hexagonal MoVSi (space group P-62m) was studied in r²SCAN, where its interband imaginary permittivity ε″ at 0.5 eV equals 74, its interband imaginary permittivity ε″ at 0.75 eV equals 71, its interband imaginary permittivity ε″ at 1 eV equals 51, its interband imaginary permittivity ε″ at 1.25 eV equals 44, its interband imaginary permittivity ε″ at 1.5 eV equals 41 and its interband imaginary permittivity ε″ at 2 eV equals 32.